Simulation summary

Pb2SnSe3 (P-3m1), neutral interstitial Li (Li_i), 24-atom simulation cell, with respect to the elemental phases by PBE (remark: doubtful: it includes the strain energy of another functional's geometry) → E_f -0.01 eV
Y4CaCdSe8 (F-43m) by r2SCAN+rVV10 → harmonic mean of the directional hole effective masses 0.566 m₀
Ga3PSb2(100) surface (Imm2), 8.3 Å thick by r2SCAN → ionization energy 5.00 eV
Nb3CN2 (Amm2) by r2SCAN+SOC (remark: doubtful: the average over energy may be far from the value at the Fermi level itself, and can even change the other way) → mean density of states in a window of roughly ±0.4 eV centred on EF 0.398 states/eV per atom